r²SCAN+rVV10 gives polar orthorhombic (Pca21) ZrO2 with Tm on 18.8% of the cation sites and compensating vacancies on 4.69% of the O sites (fully relaxed, single Zr26Tm6O61 SQS) (remark: the polar phase is strongly distorted) a mean net Bader charge of Tm of 2.21 e, a mean net Bader charge of Zr of 2.68 e and a mean net Bader charge of O of -1.36 e.